| Crystal | Symmetry | System | experimental value | Functional | Remark | Result |
|---|---|---|---|---|---|---|
| Mg4Zr5 (100) | #139 | 4.7 Å thick film | - | HSE12s | - | density of states within about 0.2 eV of the Fermi level 0.816 states/eV per atom |
| Ba2Sr4TiO8 | I4/mmm | - | - | OFR2 | doubtful: it includes the strain energy of another functional's geometry | energy of mixing from Sr6TiO8 and Ba6TiO8 in the Fm-3m structure 29.85 meV/atom |
| CeRh2Ge2 (100) | #139 | 4.1 Å thick film | - | HISS | - | theoretical band gap 0.0 eV |
| Fe4Pt4Ni (100) | #139 | 12.1 Å thick film | - | EAM (force field) | - | surface energy 2.9 J/m² |
| CaAgAuGeS2Se2 | C2 | - | - | rSCAN | - | theoretical band gap 1.2 eV |
| Ga5P2Sb3 | #160 | - | - | r2SCAN | - | energy of formation -0.3 eV per atom |
| YAuAgGa | #44 | - | - | r2SCAN | - | density of states within about 0.4 eV of the Fermi level 0.341 states/eV per atom |
| ZrSnS4 | Cm | sheet, 2 layers | - | r2SCAN+SOC | - | electron affinity 6.2 eV |
| MgZn3Pt6Si2 | #160 | - | - | PET-OMAD-S (machine-learned potential) | - | volume 15 Å³ per atom |
| SrV4O10 | #2 | - | - | PBEsol | - | largest spin moment on one atom 0.449 μB |
| RhCu5 | - | (010) film, about 7 Å thick, with Ni for the outermost Cu | - | PBEsol | - | work function 5.1 eV |
| Sr2CoGe2O7 | #113 | neutral V_O center (next to 2 Ge), 48-atom supercell | - | PBEsol+DMFT | - | largest lasting moment of a d shell in the paramagnet 2.872 μB; largest instantaneous moment of a d shell 2.895 μB |
| GaAl4P4As | #44 | - | - | SevenNet-0 (machine-learned potential) | without LO-TO splitting | top optical phonon 408 cm⁻¹ |
| La5Sn3I | #193 | - | - | HSE06 | - | density of states within about 0.4 eV of the Fermi level 0.688 states/eV per atom |
| Ga4Al4N7P | #8 | neutral Ga_Al center (site 4 of 4), 32-atom supercell | - | optB88-vdW | - | theoretical gap between filled and empty levels 0.016 eV |
| tetragonal AgGaS2 | - | I_S center, 1 out of 16 | undoped AgGaS2 (I-42d): band gap 2.7 eV (300 K, thermal gap) | r2SCAN | - | theoretical widest gap near the Fermi level 1.305 eV; theoretical gap between filled and empty levels 0.000 eV |
| FeRhAl2 (110) | #123 | 8.2 Å thick film | - | BEEF-vdW | - | work function 4.7 eV |
| ZrNb2MoS8 | #156 | neutral Mo_Nb center (site 2 of 2), 36-atom supercell | - | rVV10 | - | density of states within about 0.4 eV of the Fermi level 0.433 states/eV per atom; spin polarisation near the Fermi level -4.37 %; largest spin moment on one atom 0.297 μB |
| Ba2Au3Sn4As | #115 | neutral V_Sn center (site 2 of 3), 30-atom supercell | - | SG4 | - | density of states within about 0.4 eV of the Fermi level 0.422 states/eV per atom |
| MnZn2N3 | Cmc21 | - | - | WC | not the ground state | density of states within about 0.4 eV of the Fermi level 0.302 states/eV per atom; spin polarisation near the Fermi level -8.09 %; largest spin moment on one atom 1.641 μB |
| Zr2Sn3S5Se5 | Cm | sheet, 2 layers | - | r2SCAN+D3(BJ) | - | electron affinity 5.9 eV |
| Au2In3Sn | #115 | neutral In_Au center, 24-atom supercell | - | PBEsol | - | density of states within about 0.4 eV of the Fermi level 0.350 states/eV per atom |
| AgCuZn2 | #119 | neutral Cu_Ag center, 36 atoms per supercell, pure elements as reference | - | PET-OMat-S (machine-learned potential) | - | defect formation energy -0.1 eV |
| MnCo5Ga4 | P4/mmm | - | - | r2SCAN | doubtful | energy of formation -0.2 eV per atom |
| Rh5CoAl4 | P4/mmm | - | - | PBEsol | - | bulk modulus 217 GPa |
| TiRuCoAl (110) | #216 | 10.4 Å thick film | - | SevenNet-0 (machine-learned potential) | - | surface energy 1.9 J/m² |
| Sc5Zn4Al | #123 | - | - | PBEsol | - | density of states within about 0.2 eV of the Fermi level 0.838 states/eV per atom |
| InTeS2 (11-20) | #166 | 7.5 Å thick film | - | r2SCAN | - | mean distance to the nearest neighbour 2.563 Å; distance between the film's outermost nuclei 6.074 Å; shortest distance between two atoms 2.477 Å |
| rock-salt GaP | Fm-3m | (001) surface, 5.1 Å film | GaP (F-43m): surface energy 2 J/m² (single crystal, (111) face, indentation bend fracture) | r2SCAN | - | surface energy 0.4 J/m² |
| Nb2MoCN2 | P3m1 | Hf substituting for Nb (next to 3 C and 3 N), 1 in 8 | - | HSE06 | - | density of states within about 0.4 eV of the Fermi level 0.195 states/eV per atom |
| Sc4AsTe3 | #139 | Br_Te center (site 1 of 2), 1 out of 12 | - | PET-MAD-S 1.6 (machine-learned potential) | - | substitution energy 0.2 eV |
| Li8PtO6 | #148 | - | - | TPSSh | - | theoretical widest gap near the Fermi level 3.494 eV; theoretical gap between filled and empty levels 3.494 eV |